Computed values

Calculations on Na3Ca2NbO6 (Fddd) with r2SCAN shifted to the HSE06 gap yield a direct-transition absorption onset at α = 1 × 10⁴ cm⁻¹ of 5.56 eV, a calculated offset of the absorption onset above the band gap of 0.24 eV, a direct-transition absorption onset at α = 10 × 10⁴ cm⁻¹ of 5.75 eV, an α at 589 nm (direct transitions only) of 0.00 per μm and a maximum theoretical PV efficiency for a 0.5-micrometer-thick absorber (direct absorption only) of 0.0 %.
With r2SCAN meta-GGA, we obtain for the Zr-Mn-Au compound Zr2MnAu (P4/mmm, No. 123) a reflectance at a wavelength of 450 nm of 46 %, a reflectance at a wavelength of 550 nm of 57 %, a reflectance at a wavelength of 633 nm of 59 % and a reflectance at a wavelength of 650 nm of 59 %.